## o-hafnium dioxide [Pca2₁, orthorhombic], substitutional Zr on the Hf site next to substitutional F on the O site, lowest-energy configuration for each charge state
DFT (r2SCAN) results
remark: not checked against measurements
transition level above valence band (+1/0): 4.49 eV
pressure coefficient of the transition level's height above the valence band (+1/0): 15 meV/GPa
pressure coefficient of the transition level's depth below the conduction band (+1/0): -4 meV/GPa